[rVV10] orthorhombic ordered In₀.₅Ga₀.₅Se (space group No. 51), isolated sheet, 2 layers: energy of cleavage = 0.3 J/m²